With HSE06, we obtain for Y2SnS4 (C2/m) a density of 3.795 g/cc, an average nearest-neighbour interatomic distance of 2.716 angstrom, an a-axis lattice constant of 14.98 angstrom, a b-axis length of 3.991 angstrom, a cell parameter along the c axis of 6.892 angstrom and an angle β between the conventional lattice vectors a and c of 115.5 °.
With MACE-MPA-0+D3(BJ) (machine-learned potential), we obtain for wolframite-type ScNbO₄ (P2/c) (+1% [001] uniaxial strain) a volume per atom of 12 Å³ per atom.